* H-transfer step from adsorbed BHCl2 to the Mo(110) surface, BHCl2* → BCl2* + H*: RPBE//rev-vdW-DF2 (remark: not checked against measurements) reaction energy (each species adsorbed separately) 0.14 eV
* reaction NH2* → NH* + H* on Ru(0001) precovered with 9.8 NH per nm², lateral cell area: 1.02 nm²: RPBE//rev-vdW-DF2 (remark: not checked against measurements; the layer rearranges into a higher form than its reference, and a lower one may exist) reaction energy (each species adsorbed separately) 0.26 eV
* bare W(110) surface, reaction Hf(OiPr)4 → Hf(OiPr)3* + OiPr* (Hf(OiPr)4 = tetraisopropoxohafnium) at a full inhibitor layer of acetic acid (bound by AcOH → C2H3O2* + ½ H2; 7.4 per nm²), less one molecule per cell,, slab cell with a surface area of 1.48 nm²: optB88-vdW//r2SCAN+rVV10 (remark: not checked against measurements; the inhibitors move aside, over an unknown barrier) reaction energy (from the separated reactants to the adsorbed products) 1.30 eV
* SiO2(0001) (α-quartz, 9.7 geminal SiOH/nm²), etch step (*O)SiF3 + HCl(g) + H2O(g) → *OH + H2O(g) + SiClF3(g) (HCl breaking the last Si-O back bond, with H2O as the proton's relay; once the site has reacted with 1 HF), 1.44 nm² slab model: HSE06-D3(BJ)//r2SCAN+rVV10 with a ωB97M-V cluster correction (remark: not checked against measurements) reaction energy (from the separated reactants to the separated products) 0.77 eV, reaction energy (from the separated reactants to the adsorbed products, before desorption) -0.53 eV